KO3Sb (R-3, rhombohedral); PBE0; computed lowest direct band-gap energy E_dir 5.585 eV
InGaSe2 (P-3m1), neutral H interstitial, 32-atom cell, from the pure elements; SevenNet-l3i5+D3(BJ) (machine-learned potential); defect formation enthalpy ΔHf 0.51 eV
Fe3Ni2(1 0 0) surface (C2/m, monoclinic), 11.3 Å film; PBEsol; vacuum work function 4.78 eV
GaSe, neutral vacant Ga site (Va_Ga) (site 1 of 3) in a sheet, 36-atom cell, Ga-rich; PBE (remark: doubtful: it includes the strain energy of another functional's geometry); defect formation enthalpy ΔHf 2.30 eV
N2SiZn(11-20) surface (P3m1, trigonal), 7.7 Å film; PBE0@PBE; computed lowest direct band-gap energy E_dir 3.192 eV
C11b CuHf2(1 1 0) surface, 6.6 Å film; LDA; electronic DOS in a window of about ±0.2 eV centered on the Fermi energy 1.280 states/eV per atom
brucite-type FeH2O2, sheet, 2 layers; r2SCAN+rVV10; electron affinity (EA) 1.03 eV
rocksalt ClCs(0 0 1) surface (Fm-3m, cubic), 13.8 Å film; HSE06@PBE; computed lowest direct band-gap energy E_dir 5.961 eV; vs experiment: bulk ClCs (ClCs type, Pm-3m): band gap 8.3 eV (mostly low-temperature values)